Calculations on La1 Na1 O6 Ru1 Ta1 (F-43m, no. 216) with RPBE yield a magnetic moment per atom of 0.10 μ_B/atom. Calculations on Ba1 Fe2 O6 Sn1 (R3, no. 146) (with the lattice vectors of BaFe2TiO6) with GGA-PBEsol yield a magnetic moment per atom of 0.00 μ_B/atom. With optB88-vdW, we obtain for TiVO4 (Cmmm) (+4.5% uniaxial strain along [001]) a magnetic moment per atom of 0.17 μ_B/atom. With AM05, we obtain for K2NiF4-type K2CoF4 (I4/mmm) a magnetic moment per atom of 0.43 μ_B/atom.